beta-MoSi2 (P6222), I on Si's site by DD-RSH-CAM => nearest-neighbor I-Mo distance (charge state -1) 2.61 Å, off-center displacement of I (charge state -1) 0.16 Å
AlN (P6$_3$mc), periodically ordered alloy containing 1 Cd_Al per 8 Al lattice sites, wurtzite-type, uncharged Al$_7$CdN$_8$ cell in space group P3m1, [0001] tensile loading with all other stresses relaxed to zero by r2SCAN (remark: on a k-mesh that may miss the band edges) => computed energy gap E$_g$ at 12.5% elongation (top of the filled states to bottom of the empty states, vanishing if the solute adds free electrons or holes) 0.00 eV, computed energy gap E$_g$ at 13.8% elongation (top of the filled states to bottom of the empty states, vanishing if the solute adds free electrons or holes) 0.00 eV
ZrCp(NMe2)3 adsorbed on hydroxylated anatase TiO2(001), with 4.7 terminal OH per nm², coverage 0.78 per nm², reacted: ZrC11H24N3 (with H from the surface, on O) by r2SCAN+rVV10 (remark: not checked against measurements; the real surface's reconstruction is left out; other products may be lower) => reactive chemisorption energy, gas-phase reference (negative = exothermic) -2.19 eV
non-crystalline Ga-Zn oxide of metal composition Ga:Zn = 1:2, O atom (bonded to 4 Zn; 3.46 Å from the defect) at an O vacancy holding two H (charge +2; as one H on metal and a hydroxyl; the missing O was bonded to 1 Ga and 3 Zn; nearest metals Ga at 1.9 Å, Zn at 1.9 Å, Zn at 2.1 Å, Zn at 2.8 Å and Zn at 3.3 Å) by r2SCAN (remark: not checked against measurements; a learned potential made the glass; without the cell's charged background, about 0.2 eV higher per unit of positive charge; with the core hole its sign may differ) => initial-state O 1s core-level binding energy shift relative to the O average in the defect-free film -0.33 eV, initial-state ΔBE(O 1s) vs. the same atom without the defect -0.13 eV
cubic zinc-blende GaN with 41.7% of the cations substituted by Gd, 0 GPa, Ga$_{28}$Gd$_{20}$N$_{48}$ quasirandom supercell, single configuration by PBEsol (remark: not checked against measurements) => unit-cell edge length a 4.820 Å
c-Si, interstitial Zr, charge +2, spin 1, about C3v symmetry, nucleus: Si with 4 Si at 2.34 to 2.46 Å and 1 Zr at 2.85 Å, 2.85 Å from the atom with the most spin, mean of 3 alike by DD-PBE0 on HSE06 geometries (remark: the isotropic part lacks core polarization) => Fermi-contact hyperfine coupling a for silicon-29 -3.26 MHz, axial spin-dipolar term b of the ²⁹Si A-tensor (A∥ = a$_{iso}$ + 2b) -6.30 MHz
gaseous Ga(C13H20N2O2)Cl (C13H20N2O2 has SMILES CC([O-])=CC(C)=NCCCN=C(C)C=C(C)[O-]), from the crystal with space group P-1, 2 formula units per primitive cell by rev-vdW-DF2 => net dipole moment 6.19 D, mean distance between bonded gallium and chlorine atoms 2.215 Å, mean distance between bonded gallium and oxygen atoms 1.956 Å, mean distance between bonded gallium and nitrogen atoms 2.022 Å
gaseous Si(NMe2)(OMe)2⁻, singlet, anion of: (dimethylamido)dimethoxosilicon by ωB97X-D3(BJ) => zero-point energy 4.511 eV
Ni(CH3CH(CH3)NC(CH3)NC(CH3)CH3)(iPr-amd) adsorbed on Al/Ni-terminated NiAl(110), iPr-amd: N,N'-diisopropylacetamidinate by rev-vdW-DF2 (remark: some starts fell apart, so it may be short-lived) => Ni–N bond length in the adsorbate 1.93 Å, length of the longest C-N bond within the adsorbed species 1.53 Å
reaction Rh(C2H4)2Cp(g) + 1/2 H2(g) → Rh(s) + CpH(g) + 2 C2H4(g) by CCSD(T) with measured sublimation enthalpies => enthalpy change of the reaction at 298 K 0.20 eV
GaAs(110) surface carrying 3.0 adsorbed chlorine atoms per nm², with no adsorbates beforehand, reaction Cl(g) → Cl(surface), simulation cell with a 1.35 nm² cross-section parallel to the surface by RPBE//r2SCAN+rVV10 (remark: r2SCAN+rVV10 missed its lab check on metals; a rebuilt layer, which a real surface needn't reach) => average reaction energy from zero to this coverage -2.75 eV
the gas-phase reaction Zr(NEt2)4 + H2S → Zr(NEt2)3(SH) + HNEt2 by ωB97M-V//PBE0-D3(BJ) (remark: not checked against measurements) => enthalpy change of the reaction at 298 K -55.2 kJ/mol, ΔG$_r$ at 298 K and 1 bar -64 kJ/mol, ΔG$_r$ at 500 K and 1 bar -72 kJ/mol, ΔG$_r$ at 700 K and 1 bar -81 kJ/mol
aqueous reaction [SnF$_2$(OH)$_3$(H$_2$O)]⁻ (OC-6, S = 0) → [SnF$_2$(OH)$_3$]⁻ (TBPY-5, S = 0), balancing H2O in the liquid state by LC-ωPBE-D3(BJ)/SMD//B3LYP-D4 with no outer waters (remark: not checked against measurements) => standard ΔG at 25 °C -3.4 kJ/mol
gas-phase reaction MnO(OH)$_2$⁻ → MnO(OH)⁻ + OH by ωB97M-V//ωB97X-D3(BJ) (remark: not checked against measurements; the double hybrid and the other functionals disagree) => energy change on dissociation at 0 K 3.54 eV
interstitial H near the Al$_2$O$_3$/GaN(0001) interface, 1.3 Å from interface 1 on the GaN side, Ga-polar GaN(0001)/Al$_2$O$_3$, bound to 1 N in the +1 charge state and 1 Ga in the -1 state by HSE06 (remark: one site in one model; its depth differs with its charge; this method missed its lab check) => +1/-1 trap level above the GaN valence band edge 2.57 eV, depth of the (+1/-1) level below the GaN conduction band minimum 0.64 eV, thermodynamic charge-state transition energy (+1/-1) measured from the valence band top of amorphous Al$_2$O$_3$ 2.98 eV, CTL (+1/-1) depth below the a-Al$_2$O$_3$ CBM 2.46 eV
NH$_2$/OH/NH-terminated amorphous Si$_2$N$_2$O (1.7, 3.4 and 3.4 groups/nm², respectively), reaction N-H* + GeCl4 → N-GeCl3* + HCl, cell footprint 1.18 nm² by r2SCAN+rVV10 (remark: not checked against measurements; its edge-sharing tetrahedra may be unusually reactive; one patch of a glass that a learned potential made; the slab has a lower form) => reaction energy from the separated reactants to the adsorbed products -0.37 eV, reaction energy to the fully separated products, referenced to the separated reactants 0.04 eV, by-product desorption energy 0.42 eV